{"compound": "titanium tantalum rhenium nitride TiTa5Re10N24", "space_group": "C2/m, #12", "method": "PBEsol", "formation energy from the elements [eV atom⁻¹]": -0.55}